Simulation summary

Q: What does r2SCAN give for Ba3Ag2Zn2 [Immm]?
A: The plasma frequency is 3.25 eV, the rms Fermi velocity is 4.03 ×10⁵ m/s, the resistivity times mean free path is 21.1 ×10⁻¹⁶ Ω m², the lowest plasma frequency is 2.80 eV, the highest plasma frequency is 3.91 eV and the resistivity times mean free path along best axis is 15.8 ×10⁻¹⁶ Ω m².

Q: What does r2SCAN give for tetragonal RuIr2Ga4 [#139]?
A: The plasma frequency is 4.15 eV, the rms Fermi velocity is 5.59 ×10⁵ m/s, the resistivity times mean free path is 18.3 ×10⁻¹⁶ Ω m², the lowest plasma frequency is 3.95 eV, the highest plasma frequency is 4.51 eV and the resistivity times mean free path along best axis is 15.7 ×10⁻¹⁶ Ω m².

Q: What does r2SCAN give for orthorhombic VNiRhIr [#47]?
A: The plasma frequency is 4.40 eV, the rms Fermi velocity is 4.00 ×10⁵ m/s, the resistivity times mean free path is 11.4 ×10⁻¹⁶ Ω m², the lowest plasma frequency is 4.08 eV, the highest plasma frequency is 4.73 eV and the resistivity times mean free path along best axis is 10.3 ×10⁻¹⁶ Ω m².

Q: What does r2SCAN give for tetragonal Ag2Au [#139]?
A: The plasma frequency is 8.53 eV, the rms Fermi velocity is 13.5 ×10⁵ m/s, the resistivity times mean free path is 9.39 ×10⁻¹⁶ Ω m², the lowest plasma frequency is 8.07 eV, the highest plasma frequency is 8.76 eV and the resistivity times mean free path along best axis is 8.85 ×10⁻¹⁶ Ω m².

Task: estimate the r2SCAN result for orthorhombic YAu2In3 [#26].
Answer: plasma frequency 3.52 eV, rms Fermi velocity 5.23 ×10⁵ m/s, resistivity times mean free path 23.3 ×10⁻¹⁶ Ω m², lowest plasma frequency 2.78 eV, highest plasma frequency 3.87 eV and resistivity times mean free path along best axis 19.8 ×10⁻¹⁶ Ω m²

Q: What does r2SCAN give for tetragonal Ti5Si2Sb [#140]?
A: The plasma frequency is 2.44 eV, the rms Fermi velocity is 2.10 ×10⁵ m/s, the resistivity times mean free path is 18.5 ×10⁻¹⁶ Ω m², the lowest plasma frequency is 2.12 eV, the highest plasma frequency is 2.97 eV and the resistivity times mean free path along best axis is 12.2 ×10⁻¹⁶ Ω m².

Q: What does r2SCAN give for orthorhombic Ba3Au4In4 [#71]?
A: The plasma frequency is 3.30 eV, the rms Fermi velocity is 5.44 ×10⁵ m/s, the resistivity times mean free path is 26.8 ×10⁻¹⁶ Ω m², the lowest plasma frequency is 3.23 eV, the highest plasma frequency is 3.41 eV and the resistivity times mean free path along best axis is 24.8 ×10⁻¹⁶ Ω m².

Q: What does r2SCAN give for tetragonal Ti2Ni5Cu [#139]?
A: The plasma frequency is 2.69 eV, the rms Fermi velocity is 1.59 ×10⁵ m/s, the resistivity times mean free path is 13.3 ×10⁻¹⁶ Ω m², the lowest plasma frequency is 2.64 eV, the highest plasma frequency is 2.72 eV and the resistivity times mean free path along best axis is 13.1 ×10⁻¹⁶ Ω m².

Task: estimate the r2SCAN result for monoclinic MgPd4Ga2 [#9].
Answer: plasma frequency 4.38 eV, rms Fermi velocity 6.27 ×10⁵ m/s, resistivity times mean free path 17.4 ×10⁻¹⁶ Ω m², lowest plasma frequency 3.65 eV, highest plasma frequency 4.78 eV and resistivity times mean free path along best axis 15.2 ×10⁻¹⁶ Ω m²

Task: estimate the r²SCAN+rVV10 result for orthorhombic Sr2InTeS5 [#36].
Answer: plasma frequency 2.07 eV, rms Fermi velocity 8.92 ×10⁵ m/s, resistivity times mean free path 102 ×10⁻¹⁶ Ω m², lowest plasma frequency 0.07 eV, highest plasma frequency 3.58 eV and resistivity times mean free path along best axis 34.2 ×10⁻¹⁶ Ω m²

Task: estimate the r2SCAN result for orthorhombic Au14SnSb [#38].
Answer: plasma frequency 6.32 eV, rms Fermi velocity 9.96 ×10⁵ m/s, resistivity times mean free path 13.0 ×10⁻¹⁶ Ω m², lowest plasma frequency 6.24 eV, highest plasma frequency 6.43 eV and resistivity times mean free path along best axis 12.4 ×10⁻¹⁶ Ω m²

Task: estimate the r2SCAN result for Ba2Pd3GaSn4 [P-4m2].
Answer: plasma frequency 4.37 eV, rms Fermi velocity 6.54 ×10⁵ m/s, resistivity times mean free path 17.3 ×10⁻¹⁶ Ω m², lowest plasma frequency 2.68 eV, highest plasma frequency 5.01 eV and resistivity times mean free path along best axis 13.3 ×10⁻¹⁶ Ω m²

Task: estimate the r²SCAN+rVV10 result for monoclinic Am2OI3 [#12].
Answer: plasma frequency 0.41 eV, rms Fermi velocity 0.53 ×10⁵ m/s, resistivity times mean free path 173 ×10⁻¹⁶ Ω m², lowest plasma frequency 0.22 eV, highest plasma frequency 0.55 eV and resistivity times mean free path along best axis 106 ×10⁻¹⁶ Ω m²

Task: estimate the r2SCAN result for RuPd3Al4 [P4/mmm].
Answer: plasma frequency 5.76 eV, rms Fermi velocity 7.75 ×10⁵ m/s, resistivity times mean free path 11.9 ×10⁻¹⁶ Ω m², lowest plasma frequency 4.71 eV, highest plasma frequency 6.22 eV and resistivity times mean free path along best axis 10.3 ×10⁻¹⁶ Ω m²

Q: What does r2SCAN give for TlPd2F8 [C2/c]?
A: The plasma frequency is 2.14 eV, the rms Fermi velocity is 3.73 ×10⁵ m/s, the resistivity times mean free path is 41.6 ×10⁻¹⁶ Ω m², the lowest plasma frequency is 0.21 eV, the highest plasma frequency is 3.62 eV and the resistivity times mean free path along best axis is 14.5 ×10⁻¹⁶ Ω m².

Q: What does r2SCAN give for tetragonal Ba2ZnAl4Si3 [#115]?
A: The plasma frequency is 4.49 eV, the rms Fermi velocity is 8.31 ×10⁵ m/s, the resistivity times mean free path is 22.2 ×10⁻¹⁶ Ω m², the lowest plasma frequency is 1.19 eV, the highest plasma frequency is 5.43 eV and the resistivity times mean free path along best axis is 15.4 ×10⁻¹⁶ Ω m².